Simulation summary

* PtFeTi2Sb2 (I-42d), (110) surface plane, 4.3 Å thick film: HISS (remark: doubtful: it includes the strain energy of another functional's geometry) surface energy γ 1.59 J m-2